Simulation summary

1. thermal atomic layer deposition of Ir on Ir(111) using IrH(PF3)4 and 1,3-cyclohexadiene, doses: 10 Pa for 2 s then 100 Pa for 10 s, with 5 s purges, chd: 1,3-cyclohexadiene: a mean-field microkinetic model on optB88-vdW//rev-vdW-DF2 (worse than guessing on published processes) (remark: this model missed its lab check; no growth of Ir, with solid C favoured; that may be false, as this functional puts deposition too far uphill; not yet steady) net growth per cycle (GPC) of Ir at 100 °C 0.039 atoms/nm²